{"formula": "Zr3Se2Te4", "sg": "P-3m1, no. 164", "xc": "r²SCAN+D3(BJ)", "density of states within about 0.2 eV of the Fermi energy [states/eV per atom]": 0.242, "isotropic shear modulus μ (Hill approximation) [GPa]": 20.51, "polycrystalline Young's modulus (Hill) [GPa]": 49.68, "second-order elastic constant C11 [GPa]": 82.33, "second-order elastic constant C12 [GPa]": 15.96, "second-order elastic constant C13 [GPa]": 10.45}
{"formula": "Sc3As2Se", "sg": "P-3m1, no. 164", "xc": "vdW-DF-cx", "density of states within about 0.2 eV of the Fermi energy [states/eV per atom]": 0.289}
{"formula": "CoRhNiAg", "sg": "Cmm2, no. 35", "case": "constrained to the RuRhNiAg lattice", "xc": "DFT-r2SCAN", "density of states within about 0.2 eV of the Fermi energy [states/eV per atom]": 1.002, "average Fermi velocity [10⁵ m/s]": 3.250, "spin polarization ratio near the Fermi energy [%]": -64.98, "maximum local spin moment [Bohr magnetons]": 2.053}
{"formula": "Cu2HgSnS3Te", "sg": "Cm, no. 8", "case": "+1.8% shear deformation between [001] and [010]", "xc": "DFT-PBEsol", "remark": "doubtful: the average over energy may be far from the value at the Fermi level itself, and can even change the other way", "density of states within about 0.2 eV of the Fermi energy [states/eV per atom]": 0.069}